According to r²SCAN, SrCdPF (P4/nmm) has a density of 5.129 g/cm³, a mean distance to the nearest neighbour of 2.594 Å, a lattice constant a of 4.219 Å, a lattice constant c of 9.094 Å and a mean distance from the Sr site to its 4 nearest neighbours of 2.497 Å.
According to HSEsol, a 2D slab of TiSnS4 (on the lattice of ZrSnS4) has an ionization energy of 7.2 eV.
At the PET-OMAD-S (machine-learned potential) level, Li2AgBi (Pm-3m, no. 221) shows an energy of formation of -0.3 eV/atom.
According to MACE-MPA-0 (machine-learned potential), MnB2 (P6/mmm, no. 191) (-3.6% biaxial strain in the (11-20) plane) (remark: not the ground state; without LO-TO splitting) has a top optical phonon of 964 cm-1.
According to GGA-PBE, Pb3C2Ge (Cmc2_1, no. 36) has an energy of formation of 1.2 eV/atom.
At the PET-OMat-S+D3(BJ) (machine-learned potential) level, NaAgS (Pnma, no. 62) (at 8 GPa) shows a volume of 16 Å³/atom.
At the GGA-PBEsol level, ZrSi2O6 (C222, no. 21) (+1.2% biaxial strain in the (001) plane) shows a volume of 17 Å³/atom.
According to SevenNet-l3i5 (machine-learned potential), Hf3SnO8 (P-43m, no. 215) has a volume of 11 Å³/atom.
At the GGA-PBEsol level, Ba2LaPaO6 (Fm-3m) (remark: doubtful) shows a mean electron mass of 6.07 m_e.
According to GGA-PBEsol, MgPbO2 (P4/nmm, no. 129) (+0.8% uniaxial strain along [001]) has a volume of 18 Å³/atom.
At the GGA-PBEsol level, ordered Sn0.5Ge0.25Si0.25 (R3m, no. 160) shows a lattice constant a of 4.249 Å, a lattice constant c of 21.34 Å, a density of 5.049 g/cm³ and a mean distance to the nearest neighbour of 2.579 Å.
At the HSE06 level, Sr2GaMnO5F (Pmmm, no. 47) (+3% shear strain between [100] and [001]) (remark: not the ground state) shows a largest spin moment on one atom of 2.530 μB.
According to HSE06@PBE, WSTe (R3m, no. 160) (at 2 GPa) has a calculated band gap of 0.8 eV.
According to HSE06@PBE, CsInOS (Pmm2) (at 3 GPa) has a calculated band gap of 1.4 eV.
At the GGA-PBE level, InGa2PAs2 (P3m1, no. 156) (+2% uniaxial strain along [11-20]) (remark: without LO-TO splitting) shows a top optical phonon of 311 cm-1.
According to GGA-PBEsol, Na2MgSn (P63/mmc) (+3% biaxial strain in the (0001) plane, other dimensions held) (remark: without LO-TO splitting) has a top optical phonon of 196 cm-1.